DFT results

At the HSE06 level, the (100) surface of Mg4LaIr2 in P42/mnm (8.4 Å film) shows an E_vac − EF of 3.62 eV.
According to SCAN+rVV10, a Cl substitutional on Se (Cl_Se) (site 2 of 2) in ordered ZnSe₀.₅Te₀.₅ in Pmm2, No. 25 (1 in every 6 substituted) (remark: doubtful: it includes the strain energy of another functional's geometry) has a substitution energy of 1.29 eV.
According to PET-MAD-S 1.6 (machine-learned potential), ordered Na₀.₇₅Li₀.₂₅N₃ in C2/m, No. 12 has a transverse sound velocity vt of the polycrystalline aggregate of 2.568 km/s and a Debye temperature from elastic constants of 361.0 K.
At the WC level, Mg₃Y₃Rh₂Zn intermetallic in P6̄2m, No. 189 shows a density of states within about 0.2 eV of the Fermi energy of 0.627 states/eV per atom.
At the HSE06 level, the (100) face of Cu₃Sn intermetallic in I4/mmm, No. 139 (5.7-Å-thick slab) shows an E_vac − EF of 4.46 eV.
At the MACE-MPA-0 (machine-learned potential) level, potassium cobalt copper phosphide (K₈CoCuP₄) in P2/m, No. 10 shows a ΔHf of -0.26 eV per atom.
At the r²SCAN level, a neutral O self-interstitial (Oᵢ) in alpha-BiSeO₃Cl (24 atoms per supercell, pure elements as reference) shows an E_form of 0.71 eV.
At the r²SCAN+rVV10 level, Nb substituting for Sn in SrLa2SnO6 in P21/c (1 in 4) shows a total spin magnetic moment of the cell of 1 μ_B and a largest local magnetic moment (spin contribution) of 0.484 μ_B.
According to PBEsol, neutral antisite As on the Rh sublattice (As_Rh) (12-fold site) in SrRh₆SiAs₃ in P6̄m2, No. 187 (33 atoms/cell) has a density of states within about 0.4 eV of the Fermi energy of 0.457 states/eV per atom.
At the LDA level, a Bi substitutional on Te (Bi_Te) in antiperovskite Na₃TeH (1 in every 8 substituted) shows a total spin magnetic moment of the cell of 1 μ_B and a largest local magnetic moment (spin contribution) of 0.780 μ_B.
At the r²SCAN level, the (100) surface of YAuO in P4/nmm (9.5 Å film) shows an average nearest-neighbour interatomic distance of 2.417 Å, a film thickness measured between the outermost atomic centers of 7.808 Å and a minimum interatomic distance of 2.127 Å.
According to LDA, Co4Ni3Cu3 in P3m1 has a density of states within about 0.4 eV of the Fermi energy of 0.982 states/eV per atom, a degree of spin polarisation around EF of -60.47 % and a largest local magnetic moment (spin contribution) of 1.679 μ_B.
At the HSE06 level, the (010) surface of Cd2Hg2STe3 in Cm (6.7 Å film) shows a calculated direct band gap of 1.747 eV.
According to HSEsol, the (110) face of cesium silver iron chloride double perovskite (14.3-Å-thick slab) (remark: not the ground state) has a largest local magnetic moment (spin contribution) of 4.075 μ_B.
At the HSE06+D3 level, a freestanding sheet of H₃OBr in R3m, No. 160 (thickness of 2 layers) shows a calculated direct band gap of 5.918 eV.
According to r²SCAN+SOC, a freestanding sheet of hafnium niobium tin sulfide (HfNbSn₂S₈) in Pm, No. 6 (thickness of 2 layers) has a calculated E_gap of 0.00 eV.
According to HSE06, FeNb2O6 in C2/m has a minimum interatomic distance of 1.776 Å.
At the optB86b-vdW level, a Ta substitutional on Y (Ta_Y) in yttrium tetraboride in P4/mbm, No. 127 (1 in every 8 substituted) shows a density of states within about 0.4 eV of the Fermi energy of 0.135 states/eV per atom.
At the r²SCAN level, the (001) face of tin germanide (SnGe₂) in I4₁/amd, No. 141 (d_slab = 18.0 Å, hydrogen termination) shows an E_vac − E_VBM of 4.45 eV.
According to OFR2, neutral antisite Sc on the In sublattice (Sc_In) in Sc₄Pd₂AgIn intermetallic in R3̄m, No. 166 (32 atoms/cell) (remark: doubtful: the average over energy may be far from the value at the Fermi level itself, and can even change the other way) has a density of states within about 0.4 eV of the Fermi energy of 0.860 states/eV per atom.
At the LDA level, the (110) surface of HfPdNi in I4mm (9.3 Å film) shows a calculated E_gap of 0.00 eV.
At the HSE06 level, the (11-20) surface of CoNiCu2 in P3m1 (7.4 Å film) shows a net magnetic moment μ of 0.73 Bohr magnetons per atom.
According to WC, the (110) face of strontium calcium indium arsenide (Sr₂CaIn₂As₄) in C2/m, No. 12 (8.1-Å-thick slab) has an E_vac − E_VBM of 4.07 eV.
At the r²SCAN level, perovskite zinc metagermanate in Pnma, No. 62 shows a ΔHf of -1.71 eV per atom.
At the r²SCAN level, a neutral Hf vacancy in HfNb2V3N6 in P3m1 (48-atom cell, from the pure elements) shows an E_form of 1.22 eV.
At the HSEsol level, the (010) surface of TiVO4 in Imm2 (7.5 Å film) shows a calculated E_gap of 1.34 eV.
According to r²SCAN, a Si substitutional on N (Si_N) (site 2 of 2) in magnesium hafnium titanium nitride (Mg₃HfTi₂N₆) in C2/m, No. 12 (1 in every 18 substituted) (remark: doubtful) has a substitution energy of 7.56 eV.
At the r²SCAN level, a neutral Pt vacancy (4-fold site) in Y2Pt3CuGe4 in P-4m2 (30-atom cell) shows an average displacement of first-nearest-neighbor atoms away from the defect site of -0.108 Å and a largest host-atom relaxation distance of 0.109 Å.
According to OFR2, a Sb substitutional on Pt (Sb_Pt) (site 1 of 2) in tin platinum selenide (SnPt₃Se₈) in C2/m, No. 12 (1 in every 6 substituted) (remark: doubtful: it includes the strain energy of another functional's geometry) has a substitution energy of 1.02 eV.
According to r²SCAN+SOC, the (112̄0) face of hafnium zirconium molybdenum carbide (HfZr₂MoC₄) in R3m, No. 160 (6.5-Å-thick slab) has an E_vac − EF of 3.24 eV.
According to HISS, the (112̄0) face of yttrium gold oxide (YAuO₂) in R3̄m, No. 166 (12.4-Å-thick slab) has an E_vac − E_VBM of 5.32 eV.
According to r²SCAN-L, the (110) face of Ag₂Cu₇ intermetallic in Immm, No. 71 (8.4-Å-thick slab) has a density of states within about 0.2 eV of the Fermi energy of 0.290 states/eV per atom.